Calculated properties

## orthorhombic Al4GeSiO10 [Amm2]
HSE06 hybrid DFT results
lattice constant a: 9.250 Å
lattice parameter b: 3.551 Å
unit-cell edge length c: 9.245 Å

## monoclinic MgCd2ZnO4 [Cm]
r2SCAN meta-GGA results
lattice constant a: 12.46 Å
lattice parameter b: 3.397 Å
unit-cell edge length c: 11.90 Å
lattice angle β of the conventional cell: 117.9 degrees

## CrPd3Au2 [P2/m], V substituting for Cr, 1 in 4
GGA-PBEsol results
lattice constant a: 3.959 Å
lattice parameter b: 3.849 Å
unit-cell edge length c: 6.279 Å
⟨d_NN⟩ (dopant site, 12-fold coordination): 2.740 Å
change in average atomic volume: -0.223 %

## Zn2HfO4 [Imma], Cd substituting for Zn (4-fold site), 1 in 8
r2SCAN meta-GGA results
lattice constant a: 6.030 Å
lattice parameter b: 6.304 Å
unit-cell edge length c: 8.859 Å
⟨d_NN⟩ (dopant site, 4-fold coordination): 2.161 Å
change in average atomic volume: 2.653 %

## tetragonal YSc3Cu4 [P4/mmm]
r2SCAN meta-GGA results
lattice constant a: 4.658 Å
unit-cell edge length c: 6.601 Å

## orthorhombic nickel bismuthide (NiBi) [Cmcm]
r2SCAN meta-GGA results
lattice constant a: 3.729 Å
lattice parameter b: 10.01 Å
unit-cell edge length c: 4.003 Å
ρ: 11.90 g/cm^3
mean nearest-neighbor separation: 2.661 Å
minimum distance between any two atoms: 2.515 Å

## cubic LaAg4Sn [F-43m], Pb on the Sn site, 12.5% Pb
r2SCAN meta-GGA results
lattice constant a: 8.033 Å
⟨d_NN⟩ (dopant site, 16-fold coordination): 3.379 Å
change in average atomic volume: 0.282 %

## Cd3S2Te [Imm2]
HSE06 hybrid DFT results
lattice constant a: 4.320 Å
lattice parameter b: 12.97 Å
unit-cell edge length c: 6.088 Å
ρ: 5.149 g/cm^3
mean nearest-neighbor separation: 2.595 Å
minimum distance between any two atoms: 2.553 Å

## rutile SnO2 [P42/mnm], Be substituting for Sn, 1 in 8
r2SCAN meta-GGA results
lattice constant a: 4.785 Å
unit-cell edge length c: 3.149 Å
⟨d_NN⟩ (dopant site, 6-fold coordination): 2.135 Å
change in average atomic volume: -1.057 %

## B-type Sc2O3 [C2/m], Fe substituting for Sc (site 3 of 3), 1 in 12
HSE06 hybrid DFT results
lattice constant a: 13.16 Å
lattice parameter b: 3.184 Å
unit-cell edge length c: 7.970 Å
⟨d_NN⟩ (dopant site, 6-fold coordination): 2.073 Å
change in average atomic volume: -1.018 %

## monoclinic Cs2Tl3Br5 [C2/m], In on the Tl site (6-fold site), 1 in 9
r2SCAN meta-GGA results
lattice constant a: 17.52 Å
lattice parameter b: 4.780 Å
unit-cell edge length c: 12.45 Å
⟨d_NN⟩ (dopant site, 6-fold coordination): 3.358 Å
change in average atomic volume: -0.157 %

## BaPtGa3 [C2/c]
r2SCAN meta-GGA results
lattice constant a: 6.517 Å
lattice parameter b: 10.60 Å
unit-cell edge length c: 6.265 Å

## tetragonal Ba2TiMoO6 [I4/mmm], S on the O site, 1 in 18
r2SCAN meta-GGA results
lattice constant a: 5.795 Å
unit-cell edge length c: 8.037 Å
⟨d_NN⟩ (dopant site, 2-fold coordination): 2.246 Å
change in average atomic volume: 3.996 %

## rhombohedral Ti4Pt3 [R-3], Mo on the Ti site (site 2 of 3), 1 in 16
r2SCAN meta-GGA results
lattice constant a: 12.01 Å
unit-cell edge length c: 5.319 Å
⟨d_NN⟩ (dopant site, 14-fold coordination): 2.888 Å
change in average atomic volume: -0.203 %

## orthorhombic Ba2In7Al [C222], Hg on the In site (site 1 of 5), 1 in 21
r2SCAN meta-GGA results
lattice constant a: 6.956 Å
lattice parameter b: 6.990 Å
unit-cell edge length c: 12.04 Å
⟨d_NN⟩ (dopant site, 4-fold coordination): 2.929 Å
change in average atomic volume: -0.483 %

## monoclinic LaNi6Cu6 [C2/m]
r2SCAN meta-GGA results
lattice constant a: 9.578 Å
lattice parameter b: 8.341 Å
unit-cell edge length c: 4.721 Å

## gamma′-TaCo3, Ag on the Co site, 1 in 24
r2SCAN meta-GGA results
lattice constant a: 3.622 Å
⟨d_NN⟩ (dopant site, 12-fold coordination): 2.623 Å
change in average atomic volume: 1.805 %

## tetragonal Au2InAl3 [P-4m2]
r2SCAN meta-GGA results
lattice constant a: 4.345 Å
unit-cell edge length c: 6.173 Å

## hexagonal Au4Ag7 [P-6m2]
r2SCAN meta-GGA results
lattice constant a: 9.124 Å
unit-cell edge length c: 2.814 Å

## Ag3GaBi3S8 [R-3m]
r2SCAN meta-GGA results
lattice constant a: 7.835 Å
unit-cell edge length c: 18.89 Å

## hexagonal Mg3Y3CuZnAl [P-6], Sc on the Y site, 1 in 9
r2SCAN meta-GGA results
lattice constant a: 7.482 Å
unit-cell edge length c: 4.133 Å
⟨d_NN⟩ (dopant site, 11-fold coordination): 3.176 Å
change in average atomic volume: -1.438 %

## spinel zinc gallate, Rh on the Zn site, 1 in 4
r2SCAN meta-GGA results
lattice constant a: 8.388 Å
⟨d_NN⟩ (dopant site, 4-fold coordination): 2.084 Å
change in average atomic volume: 2.177 %

## Cr5MnRh6 [Cmmm]
GGA-PBEsol results
remark: not the ground state; doubtful
lattice constant a: 3.724 Å
lattice parameter b: 11.27 Å
unit-cell edge length c: 7.225 Å

## tetragonal SrMg2PtSi [I4mm]
r2SCAN meta-GGA results
lattice constant a: 4.457 Å
unit-cell edge length c: 11.15 Å
ρ: 5.387 g/cm^3
mean nearest-neighbor separation: 2.706 Å
minimum distance between any two atoms: 2.372 Å